DFT results

cadmium germanium diphosphide chalcopyrite by Boltzmann equation in r2SCAN => ratio of coherence conductivity κ_c to total lattice thermal conductivity κ_L at 300 K (BTE with the r2SCAN functional) 1.00 %, lattice thermal conductivity anisotropy κ_max/κ_min at 300 K (r2SCAN) 1, r2SCAN phonon thermal conductivity κ_ph in the direction of poorest heat conduction at 300 K 13.97 W m⁻¹ K⁻¹, average frequency-normalised phonon broadening at 300 K at the r2SCAN level 0.7 %, direction-averaged lattice contribution to the thermal conductivity at 300 K from Boltzmann transport theory at the r2SCAN level 13.97 W m⁻¹ K⁻¹; vs expt.: thermal conductivity 11 W/(m K) (298 K)
TiCuGeAs [P4/nmm, #129] by r2SCAN => formation energy -0.46 eV atom⁻¹
HfTeO5 [P21/c] by r2SCAN => shear modulus 74 GPa, modulus of elasticity in tension 186 GPa
La2MgFeO6 [C2/m, #12] by Meep, on r2SCAN with the gap of HSE06 => wire-grid polarisation extinction ratio for 193 nm light 15.7 dB, pass-axis transmittance of the wire grid at 193 nm 43 %
Sc3Al5O12 [Ia-3d, #230] by Boltzmann equation in r2SCAN => κ_L anisotropy (max/min) at 300 K from the r²SCAN phonon BTE 1.00, mean ratio of phonon line width to phonon frequency at 300 K (DFT-BTE, r2SCAN) 2.58 %
PuIn2Sb [P4/mmm, #123] by r2SCAN => maximum local magnetic moment 5.31 μB, magnetic polarization J 0.00 T, absolute spin polarisation at the Fermi level 0.00 %, energy of the lowest non-ferromagnetic order relative to the ferromagnetic state -113 meV per magnetic atom
Co2Te3O8 [C2/c] by r2SCAN+U, with PBEsol+U's ε∞ => static dielectric constant 15.8
Zr2MoO6 [P-1, #2] by r2SCAN+U => r2SCAN+U BTE phonon MFP at 50% thermal conductivity accumulation at 300 K 52.0 nm, four-phonon contribution to the total scattering rate of heat-carrying phonons at 300 K (BTE, r2SCAN+U) 2.0 %
Sc2TeSe2 [Immm, #71] by r2SCAN => phonon thermal conductivity κ_ph in the direction where it is highest, from the Boltzmann equation with r2SCAN at 300 K 7.20 W m⁻¹ K⁻¹
Sc3SbS2 [C2/c, #15] by r2SCAN => shear modulus 51 GPa, modulus of elasticity in tension 129 GPa
Na2BaSi2O6 [P21, #4] by r2SCAN => shear modulus 30 GPa, modulus of elasticity in tension 79 GPa
ordered Cd0.8Zn0.2Te [R3m, #160], temperature: 600, bands: hse06, doping: 21 by Boltzmann transport at a constant relaxation time (r2SCAN's bands fitted to HSE06's, without spin-orbit coupling) => maximum n-type power factor at 600 K (τ = 10 fs) 3.5 μW/(cm K²), peak thermoelectric power factor (PF) for electrons along the most favorable axis at 600 K with a constant relaxation time of 10 fs 3.9 μW/(cm K²), ratio of the maximum n-type power factor along the best axis to the worst-axis power factor at the same carrier concentration and 600 K 1.5, S (p-type, 10²¹ cm⁻³, 600 K, constant τ) 86.8 μV K⁻¹, hole conductivity effective mass at p = 10²¹ cm⁻³ and 600 K 0.84 m_e, hole complexity factor at 600 K and p = 10²¹ cm⁻³ 2.4